We ran HSE06 hybrid DFT on RbAlS2 (C2/c) and found that its ΔHf is -1.43 eV/atom.
When In5GaN6 (Cm) is calculated with optB88-vdW, the ΔHf is -0.23 eV/atom.
We ran PET-OMat-S+D3(BJ) (machine-learned potential) on a nanosheet of Zr2TiS3Se3 (#8) (1L) and found that its ΔHf is -1.30 eV/atom.
When Tl2Pd3Se4 (#69) is calculated with r2SCAN meta-GGA, the ΔHf is -0.44 eV/atom.
We ran SCAN+rVV10 on Ti4Ru3Cu (Fmmm) (remark: doubtful: it includes the strain energy of another functional's geometry) and found that its ΔHf is -0.71 eV/atom.
When TiMnCoGe (#216) is calculated with SevenNet-0 (machine-learned potential), the ΔHf is -0.44 eV/atom.
We ran DFT-LDA on Sr3Cr2O8 (#5) (remark: doubtful: it includes the strain energy of another functional's geometry) and found that its ΔHf is -2.94 eV/atom.
When BaPd2SnSb (#129) is calculated with DFT (PBEsol), the ΔHf is -0.81 eV/atom.
When a nanosheet of WMoO6 (#6) (1L) is calculated with DFT (PBEsol) (remark: doubtful: it includes the strain energy of another functional's geometry), the ΔHf is -2.02 eV/atom.
We ran PBEsol+D3(BJ) on Hg2Zn5S6Se (#8) (remark: doubtful: it includes the strain energy of another functional's geometry) and found that its ΔHf is -0.63 eV/atom.
We ran HSE06 hybrid DFT on MgCd4S3TeSe (#6) and found that its ΔHf is -0.80 eV/atom.
We ran BLYP on CdZn2SSe2 (#119) (remark: doubtful: it includes the strain energy of another functional's geometry) and found that its ΔHf is -0.73 eV/atom.